{"compound": "molybdenum (110) surface with adsorbed BH", "system": "1.12 nm² of surface per periodic cell", "method": "rev-vdW-DF2", "integral formation energy per adsorbate at 0.9 nm⁻², BH₃(g)/H₂(g) references [eV]": -1.66, "integral formation energy per adsorbate at 5.3 nm⁻², BH₃(g)/H₂(g) references [eV]": -1.99, "integral formation energy per adsorbate at 8.0 nm⁻², BH₃(g)/H₂(g) references [eV]": -1.95, "integral formation energy per adsorbate at 10.7 nm⁻², BH₃(g)/H₂(g) references [eV]": -1.93, "integral formation energy per adsorbate at 14.3 nm⁻², BH₃(g)/H₂(g) references [eV]": -1.89, "integral formation energy per adsorbate at 16.9 nm⁻², BH₃(g)/H₂(g) references [eV]": -1.74}